{"compound": "vacancy of Pb paired with a vacancy of O at the 180° domain wall on (100) in tetragonal PbTiO3", "system": "biaxially clamped to SrTiO3 along a and b, one defect of charge 0 per 65 Å² of wall, on sites (0, 0, 0) and (-0.5, -0.5, 0) of the nonpolar prototype cell, wall translated as a flat plane", "method": "PBEsol on r2SCAN+rVV10 geometries", "remark": "not checked against measurements", "E_b of the pristine domain wall (same wall area) [eV]": 0.317}